## rhombohedral BaB2GeO6 (space group R-3), +0.75% uniaxial strain along [0001]
MACE-MPA-0 (machine-learned potential) results
energy relative to the unstrained cell: 0.145 meV/atom
uniaxial stress, positive in tension: 0.515 GPa

## tetragonal Cs2SeI4 (space group I4/mmm), +3% biaxial strain in the (001) plane, other dimensions held
r²SCAN results
energy relative to the unstrained cell: 4.416 meV/atom
mean in-plane stress, positive in tension: 0.403 GPa

## tetragonal BeZnO2 (space group I-42d), +1.5% biaxial strain in the (100) plane
r²SCAN results
energy relative to the unstrained cell: 2.775 meV/atom
mean in-plane stress, positive in tension: 3.358 GPa

## cubic AgSn2 (space group Fm-3m), +1.6% biaxial strain in the (111) plane, other dimensions held
r²SCAN+SOC results
energy relative to the unstrained cell: 4.786 meV/atom
mean in-plane stress, positive in tension: 1.833 GPa